{"formula": "Sc3Si5", "sg": "P-62m", "xc": "DFT (r2SCAN)", "magnetization M [Bohr magnetons per atom]": 0.00}
{"formula": "Ag3Sr2", "sg": "Cmcm, #63", "xc": "DFT (r2SCAN)", "magnetization M [Bohr magnetons per atom]": 0.00}